Computed values

* As dangling bond (backed by two Ga and one Al) with added SH near the interface of Al2O3 on As-terminated GaAs(001), in GaAs, 1.0 Å from the lower As-terminated GaAs(001)/Al<sub>2</sub>O<sub>3</sub> interface (no. 2): HISS (remark: one site in one model; shallow levels aren't counted; a lower structure may be missing; the passivant also bonds to other atoms) stable charge across the gap of GaAs 0.00 e